Simulation summary

When Au3Ga2Bi2 (space group No. 12) is calculated with DFT-r2SCAN, the volume per atom is 24.1 Å³/atom.